When an isolated Pb adatom on Ir(111) is calculated with r2SCAN+rVV10, the distance to the nearest Ir atom (at its lowest site) is 2.80 Å, the height above the clean surface's outermost atom (at its lowest site) is 2.33 Å, the Bader charge (at its lowest site) is 0.64 e, the magnitude of its Hirshfeld spin moment (at its lowest site) is 0.00 μB and the energy in the hcp hollow less that in the fcc hollow is 0.013 eV.